First-principles data

tetragonal rutile tin dioxide, Sb_Sn–Zn_Sn complex, charge 0, spin 1/2, about Cs symmetry, nucleus: Sb with 6 O at 1.94 to 2.03 Å, part of the defect, 4.99 Å from the atom with the most spin | r2SCAN on HSE06 geometries (remark: the isotropic part lacks core polarization; in a test radical the isotropic part was over 25% off the all-electron value) | ¹²¹Sb isotropic hyperfine parameter a -1.18 MHz | axial hyperfine parameter b of ¹²¹Sb (A∥ = A_iso + 2b) 0.14 MHz
a free-standing (001) film of 6 cation layers cut from monoclinic (P21/c) ZrO2, 2×1 cell, bare, doped with 2 Al for Zr and 1 O vacancy per 54 Å² cell, dopants in the middle layers | PBEsol on r2SCAN+rVV10 geometries (remark: not checked against measurements; the doped film is only metastable) | energy to dissolve Al from α-alumina, with the displaced host cations forming monoclinic ZrO2 1.115 eV per Al | absolute value of the change in the vacuum potential jump on dopant incorporation 0.00 eV